First-principles data

A random mixed crystal of Pb0.636Sn0.364S [Fm-3m, cubic] was studied in r²SCAN+rVV10, where its formation energy per atom equals -0.58 eV per atom.